crystal  space group  system  theory  remark  result
hexagonal CoMnGe  -  Ir_{Co} defect, on 1 of 12 sublattice sites  PBEsol  -  substitution energy 0.36 eV
GaCl  C2/m  nanosheet, 1-layer  HSE06+D3  -  calculated smallest direct gap 1.544 eV; hole mass (harmonic mean over directions) 0.145 m_e
BeAcGeH  P3m1  neutral H vacancy, 36-atom cell, from the pure elements  HSE06  doubtful: it includes the strain energy of another functional's geometry  defect formation energy 1.04 eV
Y5La3O12  Pm  -  MACE-MPA-0 (machine-learned potential)  -  bulk modulus 119 GPa
Ba2Mg3Ag  R-3m  -  sX-LDA  -  density of states within about 0.4 eV of the Fermi level 0.791 states/eV per atom
Cu4MgP2  P4_2/mnm  (001) surface plane, slab thickness = 5.6 Å  r2SCAN  -  work function 5.05 eV
Zn4CaGe3  P4/mmm  Al_{Ge} defect (5-fold site), on 1 of 12 sublattice sites  r2SCAN+SOC  -  density of states within about 0.4 eV of the Fermi level 0.174 states/eV per atom
Al6FeSi2  P-62m  (10-10) surface plane, slab thickness = 17.3 Å  LDA  -  density of states within about 0.2 eV of the Fermi level 0.291 states/eV per atom
In3Y9N2  P-3m1  Fe_{In} defect (site 2 of 2), on 1 of 6 sublattice sites  r2SCAN  -  substitution energy 2.47 eV
beta-GaSe  -  Fe_{Ga} defect, on 1 of 16 sublattice sites  rVV10  doubtful  substitution energy 1.88 eV
HfSrP2  R3m  (11-20) surface plane, slab thickness = 7.6 Å  r2SCAN  -  ionization energy 3.61 eV
Al4NbZr  F-43m  V_{Nb}^0 defect, supercell of 24 atoms  PBEsol  -  density of states within about 0.4 eV of the Fermi level 0.529 states/eV per atom
SnGaZnSb3  Imm2  V_{Sb}^0 defect (next to 2 Sn and 2 Zn), supercell of 30 atoms  HSE06  -  density of states within about 0.4 eV of the Fermi level 0.151 states/eV per atom
NiCsI3  P6_3/mmc  (10-10) surface plane, slab thickness = 6.8 Å  HSEsol  not the ground state  net moment 0.40 μB/atom
HfZr4Se10  C2/m  -  r2SCAN+D3(BJ)-ATM  -  volume 25.7 Å³/atom
PtCo2Ti  P4/mmm  V_{Pt}^0 defect, supercell of 32 atoms  PBEsol  -  density of states within about 0.4 eV of the Fermi level 1.026 states/eV per atom; spin polarisation near the Fermi level -40.94 %; net spin moment of the cell 11.8 μB; largest spin moment on one atom 0.935 μB
InAu2PdCo  P3m1  Hg_{In} defect, on 1 of 6 sublattice sites  r2SCAN  -  lattice constant a 4.312 Å; lattice constant c 5.672 Å; mean distance from the doped site to its 11 nearest neighbours 2.978 Å; change in volume per atom 0.178 %
Al2Ag2STe3  P1  -  PBEsol  -  lattice constant a 6.081 Å; lattice constant b 6.165 Å; lattice constant c 7.195 Å; density 5.205 g/cm³; mean distance to the nearest neighbour 2.472 Å; mean distance from Ag to its 4 nearest neighbours 2.695 Å
Zr3AlN  Cmcm  -  r2SCAN+rVV10  -  density of states within about 0.4 eV of the Fermi level 0.546 states/eV per atom
TiWCN  P3  neutral W vacancy (next to 3 C and 3 N), 36-atom cell  PBEsol  -  density of states within about 0.4 eV of the Fermi level 0.394 states/eV per atom
SnPbS2  R3m  Ge_{Sn} defect, on 1 of 7 sublattice sites  rVV10  -  substitution energy 0.42 eV
PdPtZrSc  -  (110)-oriented film, about 9 Å thick, with silver in place of the outermost palladium  HSE06  -  density of states within about 0.2 eV of the Fermi level 0.668 states/eV per atom
AgBrCl  Cm  sheet, 3 layers  mBEEF  doubtful  work function 6.71 eV
TiTaN  P3m1  -  LDA  doubtful: it includes the strain energy of another functional's geometry  energy of formation -1.39 eV/atom